a Σ5(210) grain boundary in Cu with substitutional S at the loose site was studied in LDA (SIESTA, unrelaxed, basis: single-ζ polarised, mesh ang: 24, reach ang: 9, transmission mesh ang: 90), where its area-specific resistance (ASR) equals 0.742 fΩ m².
the Ru (31-40) grain boundary was studied in LDA (CP2K, on a learned potential's structure), where its area-specific resistance (ASR) equals 0.715 fΩ m².